| crystal | space group | system | experiment | functional | result |
|---|---|---|---|---|---|
| Cu3AgBe2 | Imm2 | - | - | r2SCAN | net magnetization 0.00 μ_B/atom |
| La4SbO4Cl | Cmmm | - | - | r2SCAN | bulk elastic modulus 67 GPa |
| Li2UON2 | P4/mmm | - | - | HSE06 | calculated minimum direct band gap 0.70 eV |
| InGaSe3 | Cc | bands: hse06, direction: fastest, kelvin: 300, field: 100, length: 50 | - | ensemble Monte Carlo (on r²SCAN's valleys corrected by HSE06) | peak electron drift velocity 1.28 10⁷ cm/s; (v_peak − v_d(2E_peak))/v_peak for electrons 28 %; electron v_d (100 kV/cm) 0.75 10⁷ cm/s; electron v_avg from x = 0 to 50 nm under an applied field of 100 kV/cm 2.50 10⁷ cm/s |
| HfTiRu2 | Fm-3m | - | - | r2SCAN | net magnetization 0.00 μ_B/atom |
| Cs2(NO3)Br | Pnma | - | - | r2SCAN | clamped-ion permittivity ε_∞ computed with the r2SCAN functional 2.56 |
| La3BeTiTe3S4 | P63 | - | - | HSE06 | calculated band gap 1.41 eV |
| CaZn2Si2 | I4/mmm | - | - | r2SCAN | net magnetization 0.00 μ_B/atom |
| (111)-oriented RbKNaAlH2F4 surface | P42/mmc | - | - | r2SCAN | surface energy 0.50 J m⁻² |
| MgPd2Ag | I4/mmm | spin-orbit: if heavy | - | r2SCAN | electrical resistivity due to phonon scattering at 300 K in the direction of highest conductivity (r²SCAN plus any spin-orbit coupling correction) 2.48 micro-ohm cm; resistivity along the most resistive direction divided by that along the least resistive (r²SCAN, any spin-orbit correction included) 1.46; phonon contribution to the resistivity at 77 K from Ziman's formula with the r2SCAN functional and any spin-orbit coupling (SOC) correction 0.56 micro-ohm cm; r2SCAN phonon-limited temperature coefficient of resistivity α at 300 K with any correction for spin-orbit coupling 0.356 % per K; τ_Drude(300 K) 36.8 fs; r2SCAN plasma frequency 6.51 eV |
| TiAl4 | I4/m | nonmagnetic calculation | - | r2SCAN | density ρ 3.26 g/cm³; E_coh 4.04 eV/atom; total density of states (TDOS) at E_F 0.649 per eV per atom |
| Cu2Ag2SnP10 | Cm | - | - | HSE06 | average volume per atom 19.1 Å³/atom |
| Ca2HgAs2 | Cmc21 | carriers: electrons, per-atom: 0.05 | - | r2SCAN | r2SCAN-calculated critical temperature for superconductivity at an electron doping level of 0.05 per atom 3.6 K; r2SCAN superconducting transition temperature from anisotropic theory with 0.05 added electrons per atom 3.9 K; r2SCAN electron-phonon coupling constant λ at a doping of 0.05 electrons per atom 0.82; r2SCAN logarithmically averaged phonon energy ħω_log with 0.05 added electrons per atom 6.8 meV |
| MnTaNbO6 | P21212 | - | - | r²SCAN+U, with HSE06's ε∞ | total (electronic + ionic) dielectric constant 20.7 |
| GeSe2 | Ibam | - | GeSe2 (phase not stated): formation enthalpy = -90 kJ/mol, or -0.311 eV/atom (298 K) | r²SCAN+D4 | ΔE_f -0.27 eV/atom |
| (10-12)-oriented NbC8 surface | P6/mmm | - | - | LDA | work function φ 4.70 eV |
| AlSiO2N | Pca21 | - | - | r2SCAN | density ρ 2.69 g/cm³; ΔE vs. competing phases 44 meV per atom; E_coh 6.27 eV/atom |
| Y4ON3 | R-3m | - | - | r2SCAN | ΔE_f -2.30 eV/atom |
| Sc2Au2SnSi | R3m | - | - | r2SCAN | calculated band gap 0.31 eV |
| (101)-oriented MoReSi2 surface | P4mm | - | - | r2SCAN | surface energy 2.58 J m⁻² |
| rock-salt LaAs | Fm-3m | - | formation enthalpy = -73 kcal/mol (NaCl structure) | r²SCAN+rVV10 | ΔE_f -1.83 eV/atom |
| ThPtSb3 | Pbcm | gap: HSE06 | - | r²SCAN, with independent particles | layer thickness d (OD = 3, λ = 193 nm) 46 nm; refractive index n of the film at 193 nm 1.33; imaginary refractive index k of the film at 193 nm 2.39 |
| ReRuB4 | P-6m2 | - | - | r2SCAN | density ρ 10.22 g/cm³; ΔE vs. competing phases -7 meV per atom; E_coh 6.83 eV/atom; total density of states (TDOS) at E_F 0.18 per eV per atom |
| KCuSb2Te4 | R3m | - | - | r²SCANh | net magnetization 0.00 μ_B/atom |
| BiScS3 | Pnma | - | - | r2SCAN | calculated band gap 1.94 eV |
| (011)-oriented CuPS surface | Pnma | - | - | r2SCAN | surface energy 0.47 J m⁻² |
| BeGaBO4 | R3 | temperature: 300 | - | r2SCAN | largest principal value of the r2SCAN BTE lattice thermal conductivity tensor at 300 K 28.71 W/(m·K); average LTC at 300 K excluding isotope scattering, from r2SCAN Boltzmann transport calculations 22.25 W/(m·K); r2SCAN BTE 4ph share of heat-carrying phonon scattering at T = 300 K 2.6 %; cutoff MFP giving half of the total lattice thermal conductivity at 300 K by the BTE with the r2SCAN meta-GGA 208.3 nm; κ_L along a at 300 K (BTE, r2SCAN) 18.61 W/(m·K); κ_ph(300 K) parallel to b from the Peierls–Boltzmann equation at the r²SCAN level 18.61 W/(m·K) |
| CsDyBi2Se5 | Pnma | - | - | r²SCAN+rVV10 | shear modulus of elasticity 17 GPa; E 44 GPa |
| LaBe2N2 | I4/mcm | - | - | r²SCAN+rVV10 | ΔE_f -1.27 eV/atom |
| MgSnVO3F3 | P21 | - | - | r²SCANh | average volume per atom 11.3 Å³/atom |
| BiAlSe2 | R-3m | - | - | r²SCAN+rVV10 | shear modulus of elasticity 22 GPa; E 60 GPa |
| ZnTi6N4 | Cmcm | - | - | phonons alone in r²SCAN, at 300 K | r2SCAN electron mean free path at 300 K 3.9 nm |